1. orthorhombic Ba2 La2 Se5 (Cmcm, no. 63): DD-RSH-CAM with spin-orbit coupling computed electronic band gap 2.6 eV
2. rhombohedral Cs1 Nd1 Te2 (R-3m, no. 166): hybrid DFT (HSE06) (remark: 4f levels left out) computed electronic band gap 1.9 eV